Calculated properties

formula, space group, theory, remark, result
Ba-Ni-Ga compound BaNi2Ga, "R-3m, #166", DFT-r2SCAN, -, ħω_ph at 50% of cumulative ρ(77 K) 11 meV
NaZn4As3, R-3m, r²SCAN+SOC, "The undoped crystal's own electrons and holes change the coefficient by 10 μV/K or more up to 10¹⁹ per cm³ at 600 K and up to 10²⁰ at 900 K, and the second set's often at heavier doping and lower temperature too. Those values, of which some even have their sign reversed, hang on the gap, and on giving electrons and holes the same relaxation time. r2SCAN usually makes a gap too narrow. HSE06 gives these bands a gap of 0.66 eV", "intrinsic charge-carrier density (n_i, 300 K) 3.8e+16 per cm³; intrinsic charge-carrier density (n_i, 600 K) 2.6e+18 per cm³; intrinsic charge-carrier density (n_i, 900 K) 1.4e+19 per cm³"